Computed values

When the reaction IrF5* + AlH3F* → IrHF5* + AlH2F* on Ir(111) is calculated with r²SCAN+rVV10//rev-vdW-DF2 (remark: the same calculation in rev-vdW-DF2 missed its lab check; a bond is so stretched that an adsorbate may be little more than its pieces; the barrier may be far too high, as the path may not begin at the reactant's lowest pose; no saddle, and the path may rise further), the top of the proposed energy profile, referenced to the individually adsorbed reactants is 2.60 eV. We ran r²SCAN+rVV10 on Mg and Hf co-doped wurtzite AlN (16.7% and 16.7% of cation sites, respectively) ((0001) film, equibiaxial strain 0%, one SQS realization, cell contents Al32Mg8Hf8N48) (remark: not checked against measurements) and found that its basal-plane static dielectric constant at fixed strain is 8.90 and its static dielectric constant parallel to c at constant strain, ε_∥^S is 11.94. When the band of the Ge-H stretch of GeH bonded to three Ge (one mode per cell) at the reacting site before the step SiH3CH3(g) → SiH2CH3* + H* (at two bonded surface atoms (bare Ge and bare Ge)) on otherwise H-covered Ge(110) (1.4 nm² cell) is calculated with PBEsol, the d_avg of the bonds involved in the stretching mode is 1.558 Å. When a freestanding (100)-oriented monoclinic HfO2 (P21/c) thin film with a thickness of 6 cation layers (exchange of one O for 2 Cl on both faces, 1 per face per 27 Å² cell) is calculated with r²SCAN+rVV10 (remark: not checked against measurements), the cation interlayer distance d_1,2, counted from the surface and averaged over the two sides of the slab is 2.330 Å, the cation interlayer distance d_2,3, counted from the surface and averaged over the two sides of the slab is 2.780 Å and the cation interlayer distance d_3,4, counted from the surface and averaged over the two sides of the slab is 2.238 Å. We ran HSE06-D3//r²SCAN+rVV10 on pyridine adsorbed on Si0.5Ge0.5(100)-(2×1), with one H on each dimer atom (molecular adsorption, coverage 0.82 nm⁻²) (remark: not checked against measurements; one random arrangement of the alloy) and found that its adsorption energy (negative if bound) is -0.37 eV. We ran RPBE on rescaled r²SCAN geometries on a free-standing 1.13 nm thick (110) film of CuAl2 (I4/mcm) (11 atomic layers, both faces Al-terminated and cut 0.77 Å above the next Cu layer, 300 K, current along [001]) (remark: not checked against measurements) and found that its ballistic conductance per unit width G/W is 13.1 G₀/nm, its Sharvin conductance per unit area is 0.881 ×10¹⁵ S/m², its ratio of ballistic conductance per cross-sectional area to that of the bulk is 0.781 and its relative conductivity σ/σ_bulk (constant-τ approximation, same τ for both) is 0.679. When an O atom (bonded to 3 Zn; 2.97 Å from the defect) at an O vacancy holding two H (charge +2; as one H on metal and a hydroxyl; the missing O was bonded to 2 Ga and 1 Zn; nearest metals Ga at 1.7 Å, Ga at 2.1 Å, Zn at 2.2 Å, Zn at 3.3 Å and Zn at 3.5 Å) in amorphous gallium zinc oxide with an atomic Ga:Zn ratio of 1:1 is calculated with HSE06 on r²SCAN geometries (remark: such values missed their lab check; a learned potential made the glass), the ¹⁷O NMR quadrupolar coupling parameter C_Q is 4.96 MHz. When the gas-phase dissociative electron attachment e⁻ + Mo(Me-amd)2 → Mo(Me-amd) + Me-amd⁻ (Me-amd: N,N'-dimethylacetamidinato) is calculated with r²SCAN-D4//ωB97X-D3(BJ) (remark: not checked against measurements), the thermochemical threshold at 0 K is 2.96 eV. We ran binary-encounter-Bethe (BEB) theory on Hartree-Fock orbitals with an ωB97M-V threshold on gaseous BMeI2 (name: diiodo(methyl)borane) (remark: not checked against measurements) and found that its total electron-impact ionization cross section at 10 eV is 0.162 Å², its total electron-impact ionization cross section at 12 eV is 1.39 Å², its total electron-impact ionization cross section at 15 eV is 3.87 Å², its total electron-impact ionization cross section at 20 eV is 7.60 Å², its total electron-impact ionization cross section at 30 eV is 12.0 Å² and its total electron-impact ionization cross section at 50 eV is 14.7 Å². When an O atom (bonded to 3 In and 1 Zn; 3.04 Å from the defect) at interstitial H (charge -1; as H on metal; nearest metals In at 1.9 Å, In at 2.0 Å, Ga at 2.6 Å, Ga at 3.1 Å and In at 3.1 Å) in amorphous indium gallium zinc oxide with an atomic ratio of In:Ga:Zn = 2:2:1 is calculated with HSE06 on r²SCAN geometries (remark: such values missed their lab check; a learned potential made the glass; usually not the lowest form at this charge), the ¹⁷O NMR quadrupolar coupling parameter C_Q is 2.21 MHz. We ran PBEsol on migration of the S interstitial in monoclinic Ga2O3 (path: the lowest for long-range travel along one line, charge 0) (remark: a rival form or path lies close; not checked against measurements) and found that its lowest principal value of the elastic dipole difference, saddle point minus orientation-averaged ground state (positive = expansive) is -9.0 eV, its intermediate principal component of the activation elastic dipole, saddle point minus orientation-averaged ground state (positive if it expands the crystal) is -4.0 eV and its largest principal value of the saddle-point elastic dipole tensor relative to the orientationally averaged ground-state dipole tensor (positive for lattice expansion) is 3.5 eV. We ran HSE06 (partly with r²SCAN force constants) + T-matrix and Boltzmann transport on Cu on C's site in 4H-SiC (P63mc) (4H polytype, quasi-cubic (k) C site, charge +3, Cu relaxed off the site, no free-carrier scattering, 1e20 defects/cm³, 300 K, relaxation-time approximation) (remark: the same calculation in r2SCAN missed its lab check on dopants that give free carriers; the defect's scattering is probably a little low; may not be converged in the phonon mesh; from a small supercell, whose images affect the defect strongly) and found that its frequency below which phonons contribute 50% of κ_L is 2.4 THz and its phonon MFP at 50% thermal conductivity accumulation is 410 nm.